Q: What does r²SCAN give for NaCe5S8 [I-4]?
A: The m_e* (DOS) is 10 m₀, the effective density of states at the conduction band edge at 300 K is 8.1e+20 per cm³, the CB1–CB2 separation within the CBM spin channel is 0.01 eV, the energy separation to the opposite-spin conduction band minimum is 0.14 eV, the valence-band density-of-states effective mass is 21 m₀ and the hole effective density of states (Nv) at 300 K is 2.4e+21 per cm³.

Task: estimate the r2SCAN+rVV10 result for C₈H₁₅N₅O₈ [#2].
Answer: m_e* (DOS) 5.8 m₀, effective density of states at the conduction band edge at 300 K 3.5e+20 per cm³, energy distance from the lowest conduction band to the next 0.07 eV, effective mass (holes) 34 m₀, valence-band density-of-states effective mass 14 m₀ and hole effective density of states (Nv) at 300 K 1.3e+21 per cm³

Q: What does r2SCAN+U give for MgCr₃O₁₃P₃ [#11]?
A: The m_e* (DOS) is 5.3 m₀, the effective density of states at the conduction band edge at 300 K is 3.1e+20 per cm³, the CB1–CB2 separation within the CBM spin channel is 0.28 eV, the energy separation to the opposite-spin conduction band minimum is 0.00 eV, the effective mass (holes) is 9.2 m₀ and the valence-band density-of-states effective mass is 7.4 m₀.

Q: What does r²SCAN give for Ag₂YIO₆ [#148]?
A: The m_e* (DOS) is 0.36 m₀, the effective density of states at the conduction band edge at 300 K is 5.4e+18 per cm³, the energy distance from the lowest conduction band to the next is 2.53 eV, the effective mass (holes) is 3.4 m₀, the valence-band density-of-states effective mass is 7.9 m₀ and the hole effective density of states (Nv) at 300 K is 5.6e+20 per cm³.

Q: What does r2SCAN+rVV10 give for TiCeCsS₄ [#11]?
A: The m_e* (DOS) is 17 m₀, the effective density of states at the conduction band edge at 300 K is 1.7e+21 per cm³, the CB1–CB2 separation within the CBM spin channel is 0.00 eV, the energy separation to the opposite-spin conduction band minimum is 0.31 eV, the valence-band density-of-states effective mass is 20 m₀ and the hole effective density of states (Nv) at 300 K is 2.2e+21 per cm³.

Task: estimate the r2SCAN+U result for VPO₄F [#2].
Answer: m_e* (DOS) 4.0 m₀, effective density of states at the conduction band edge at 300 K 2e+20 per cm³, CB1–CB2 separation within the CBM spin channel 0.15 eV, energy separation to the opposite-spin conduction band minimum 0.88 eV, effective mass (holes) 8.0 m₀ and valence-band density-of-states effective mass 8.3 m₀

Task: estimate the r²SCAN result for 57R-SiC [R3m].
Answer: m_e* (DOS) 1.0 m₀, effective density of states at the conduction band edge at 300 K 2.5e+19 per cm³, energy distance from the lowest conduction band to the next 0.17 eV, effective mass (holes) 1.5 m₀, valence-band density-of-states effective mass 2.3 m₀ and hole effective density of states (Nv) at 300 K 8.7e+19 per cm³
Experiment gives SiC (α, hexagonal, P63mc) a hole mass of 1 m_e.

Q: What does r2SCAN+U give for Fe₂OF₃ [#8]?
A: The m_e* (DOS) is 38 m₀, the effective density of states at the conduction band edge at 300 K is 5.8e+21 per cm³, the CB1–CB2 separation within the CBM spin channel is 0.08 eV, the energy separation to the opposite-spin conduction band minimum is 0.02 eV, the valence-band density-of-states effective mass is 23 m₀ and the hole effective density of states (Nv) at 300 K is 2.7e+21 per cm³.

Q: What does r2SCAN+rVV10 give for Na3Ca2UTe6 [C2/m]?
A: The m_e* (DOS) is 7.7 m₀, the effective density of states at the conduction band edge at 300 K is 5.4e+20 per cm³, the CB1–CB2 separation within the CBM spin channel is 0.01 eV, the effective mass (holes) is 2.8 m₀, the valence-band density-of-states effective mass is 5.9 m₀ and the hole effective density of states (Nv) at 300 K is 3.6e+20 per cm³.

Q: What does r2SCAN+rVV10 give for CsNaHgSe2 [Cmme]?
A: The m_e* (DOS) is 0.39 m₀, the effective density of states at the conduction band edge at 300 K is 6.2e+18 per cm³, the energy distance from the lowest conduction band to the next is 0.52 eV, the effective mass (holes) is 1.7 m₀, the valence-band density-of-states effective mass is 4.3 m₀ and the hole effective density of states (Nv) at 300 K is 2.2e+20 per cm³.

Q: What does r²SCAN give for Sr2(SO3)(SO4) [Cm]?
A: The m_e* (DOS) is 3.9 m₀, the effective density of states at the conduction band edge at 300 K is 2e+20 per cm³, the energy distance from the lowest conduction band to the next is 0.38 eV, the effective mass (holes) is 15 m₀, the valence-band density-of-states effective mass is 16 m₀ and the hole effective density of states (Nv) at 300 K is 1.6e+21 per cm³.

Q: What does r²SCAN give for BaTa2O6 [C2/m]?
A: The m_e* (DOS) is 1.8 m₀, the effective density of states at the conduction band edge at 300 K is 6e+19 per cm³, the energy distance from the lowest conduction band to the next is 0.51 eV, the effective mass (holes) is 1.7 m₀, the valence-band density-of-states effective mass is 3.9 m₀ and the hole effective density of states (Nv) at 300 K is 1.9e+20 per cm³.

Task: estimate the r2SCAN+U result for Mn5V2O8(OH)4 [C2/m].
Answer: m_e* (DOS) 16 m₀, effective density of states at the conduction band edge at 300 K 1.6e+21 per cm³, CB1–CB2 separation within the CBM spin channel 0.00 eV, valence-band density-of-states effective mass 15 m₀, hole effective density of states (Nv) at 300 K 1.5e+21 per cm³ and energy offset ΔE to the next same-spin valence band 0.18 eV

Task: estimate the r2SCAN+rVV10 result for YKGe₂Cl₈ [#2].
Answer: m_e* (DOS) 2.6 m₀, effective density of states at the conduction band edge at 300 K 1e+20 per cm³, energy distance from the lowest conduction band to the next 0.14 eV, effective mass (holes) 1.7 m₀, valence-band density-of-states effective mass 2.5 m₀ and hole effective density of states (Nv) at 300 K 1e+20 per cm³

Q: What does r2SCAN+rVV10 give for C7H12ClO6P [P-1]?
A: The m_e* (DOS) is 7.4 m₀, the effective density of states at the conduction band edge at 300 K is 5e+20 per cm³, the energy distance from the lowest conduction band to the next is 0.25 eV, the effective mass (holes) is 23 m₀, the valence-band density-of-states effective mass is 14 m₀ and the hole effective density of states (Nv) at 300 K is 1.3e+21 per cm³.

Task: estimate the r2SCAN+rVV10 result for AgH₂F₄ [#70].
Answer: m_e* (DOS) 15 m₀, effective density of states at the conduction band edge at 300 K 1.5e+21 per cm³, CB1–CB2 separation within the CBM spin channel 0.04 eV, effective mass (holes) 11 m₀, valence-band density-of-states effective mass 12 m₀ and hole effective density of states (Nv) at 300 K 1e+21 per cm³

Q: What does r²SCAN give for Li2MgRuO4 [P2/m]?
A: The m_e* (DOS) is 3.3 m₀, the effective density of states at the conduction band edge at 300 K is 1.5e+20 per cm³, the CB1–CB2 separation within the CBM spin channel is 0.24 eV, the effective mass (holes) is 2.8 m₀, the valence-band density-of-states effective mass is 6.5 m₀ and the hole effective density of states (Nv) at 300 K is 4.1e+20 per cm³.

Task: estimate the r²SCAN result for KPuO₅C [#194].
Answer: m_e* (DOS) 14 m₀, effective density of states at the conduction band edge at 300 K 1.3e+21 per cm³, CB1–CB2 separation within the CBM spin channel 0.00 eV, effective mass (holes) 43 m₀, valence-band density-of-states effective mass 30 m₀ and hole effective density of states (Nv) at 300 K 4.1e+21 per cm³

Task: estimate the r²SCAN result for Ra₃Cm₂MoO₉ [#164].
Answer: m_e* (DOS) 3.6 m₀, effective density of states at the conduction band edge at 300 K 1.7e+20 per cm³, CB1–CB2 separation within the CBM spin channel 0.11 eV, effective mass (holes) 5.8 m₀, valence-band density-of-states effective mass 14 m₀ and hole effective density of states (Nv) at 300 K 1.3e+21 per cm³

Q: What does r2SCAN+U give for K₃Fe₅P₆O₂₄ [#15]?
A: The m_e* (DOS) is 18 m₀, the effective density of states at the conduction band edge at 300 K is 1.9e+21 per cm³, the CB1–CB2 separation within the CBM spin channel is 0.00 eV, the effective mass (holes) is 4.3 m₀, the valence-band density-of-states effective mass is 6.4 m₀ and the hole effective density of states (Nv) at 300 K is 4.1e+20 per cm³.

Q: What does r²SCAN give for Am₆NpO₁₂ [#148]?
A: The m_e* (DOS) is 2.1 m₀, the effective density of states at the conduction band edge at 300 K is 7.5e+19 per cm³, the CB1–CB2 separation within the CBM spin channel is 0.09 eV, the energy separation to the opposite-spin conduction band minimum is 0.82 eV, the effective mass (holes) is 5.7 m₀ and the valence-band density-of-states effective mass is 7.9 m₀.

Q: What does r2SCAN+rVV10 give for CsLiSe [P4/nmm]?
A: The m_e* (DOS) is 1.7 m₀, the effective density of states at the conduction band edge at 300 K is 5.8e+19 per cm³, the energy distance from the lowest conduction band to the next is 0.45 eV, the effective mass (holes) is 1.4 m₀, the valence-band density-of-states effective mass is 2.7 m₀ and the hole effective density of states (Nv) at 300 K is 1.1e+20 per cm³.

Task: estimate the r²SCAN result for ScLaSrO₄ [#107].
Answer: m_e* (DOS) 0.76 m₀, effective density of states at the conduction band edge at 300 K 1.7e+19 per cm³, energy distance from the lowest conduction band to the next 0.54 eV, effective mass (holes) 2.0 m₀, valence-band density-of-states effective mass 9.0 m₀ and hole effective density of states (Nv) at 300 K 6.7e+20 per cm³

Task: estimate the r2SCAN+U result for TaCrBa₂O₆ [#225].
Answer: m_e* (DOS) 1.8 m₀, effective density of states at the conduction band edge at 300 K 6e+19 per cm³, CB1–CB2 separation within the CBM spin channel 0.06 eV, effective mass (holes) 3.1 m₀, valence-band density-of-states effective mass 4.2 m₀ and hole effective density of states (Nv) at 300 K 2.1e+20 per cm³